{"formula": "amorphous InGaZnO4", "case": "O atom (bonded to 1 In, 2 Ga and 1 Zn; 2.68 Å from the defect) at an O vacancy holding two H (charge 0; as two H on metals; the missing O was bonded to 2 Ga and 1 Zn; nearest metals Ga at 1.9 Å, Zn at 2.1 Å, Ga at 2.5 Å, Ga at 3.1 Å and Zn at 3.4 Å)", "xc": "LAK on r2SCAN geometries", "remark": "such values missed their lab check; a learned potential made the glass", "C_Q (e²qQ/h) of ¹⁷O [MHz]": 2.84}